First-principles data

Cd<sub>6</sub>S<sub>5</sub>Te (C2, monoclinic) / WC / hole conductivity effective mass (directional harmonic mean): 0.253 m_e
Ba<sub>3</sub>AlGaGeSi (Cc, monoclinic) / BEEF-vdW / electronic density of states near the Fermi level (within about 0.4 eV): 0.467 states/eV per atom
Sc<sub>4</sub>RuIr<sub>3</sub> (I4/mmm, tetragonal), Hf<sub>Sc</sub> center, on 1 of 16 sublattice sites / r²SCAN / electronic density of states near the Fermi level (within about 0.4 eV): 0.245 states/eV per atom
AlB2-type TaB<sub>2</sub> (10-11) surface, 16.6 Å slab / r²SCAN / electron work function: 4.4 eV; vs lab value: TaB2 (P6/mmm): work function = 4.09 eV (298 K)
MnN (I4/m), (110) surface, 5.3 Å film / GGA-PBEsol / specific surface energy: 1.0 J/m2
LiO<sub>3</sub> (010) surface (Imm2, orthorhombic), 5.0 Å slab / GGA-PBEsol (remark: doubtful) / electron work function: 6.2 eV
Pt<sub>3</sub>AgCu<sub>2</sub>Al<sub>2</sub> (Pmmm, orthorhombic), Cd<sub>Cu</sub> center, on 1 of 8 sublattice sites / HSE06 / electronic density of states near the Fermi level (within about 0.4 eV): 0.207 states/eV per atom
Nb<sub>2</sub>VPd<sub>9</sub> (P4/mmm, tetragonal), neutral Va<sub>Pd</sub> center (site 1 of 4), 24 atoms per supercell / r²SCAN+D3(BJ) / electronic density of states near the Fermi level (within about 0.4 eV): 0.665 states/eV per atom / DOS spin polarization near E<sub>F</sub>: 26.64 % / total spin magnetic moment of the cell: 6.48 μB / largest atomic spin magnetic moment: 2.375 μB
orthorhombic KCNS (010) surface, 6.6 Å slab / LDA / E<sub>vac</sub> − E<sub>VBM</sub>: 6.4 eV
Mn<sub>2</sub>Fe<sub>3</sub>Co<sub>2</sub>Ni<sub>3</sub> (Pm, monoclinic), neutral v<sub>Mn</sub> center (next to 2 Co, 1 Fe, 3 Mn and 6 Ni), 30 atoms per supercell / GGA-PBEsol (remark: doubtful) / average outward displacement of the defect's nearest neighbors: -0.028 Å / maximum host-atom displacement: 0.126 Å
LuInO<sub>3</sub> (Pnma, orthorhombic) / r²SCAN / atomic volume: 13 Å³ per atom
GaAl<sub>3</sub>PAs<sub>3</sub> (P3m1, trigonal), neutral v<sub>As</sub> center (next to 3 Al and 1 Ga), 32 atoms per supercell / GGA-PBEsol (remark: doubtful: the moment doesn't fit the electron count, so bands are partly filled on this k-mesh) / total spin magnetic moment of the cell: 0.667 μB / largest atomic spin magnetic moment: 0.052 μB
Ni<sub>2</sub>B (I4/mcm, tetragonal), In<sub>B</sub> center, on 1 of 8 sublattice sites / SevenNet-l3i5 (machine-learned potential) / ΔE<sub>sub</sub>: 3.4 eV
Sr<sub>3</sub>PtAl<sub>3</sub>Sn<sub>2</sub> (P-62m, hexagonal) / r²SCAN-L / atomic volume: 25 Å³ per atom
MgTi (P4/nmm) / HSE06 (remark: doubtful: it includes the strain energy of another functional's geometry) / formation enthalpy: 0.0 eV/atom
Fe<sub>4</sub>Co<sub>3</sub>Ni<sub>3</sub> (Pm, monoclinic), neutral v<sub>Ni</sub> center (next to 4 Co, 6 Fe and 2 Ni), 40 atoms per supercell / r²SCAN (remark: doubtful: the cells may differ in a second way, such as a distortion that only some of them made, so their differences needn't come from the stated change) / average outward displacement of the defect's nearest neighbors: -0.041 Å / maximum host-atom displacement: 0.449 Å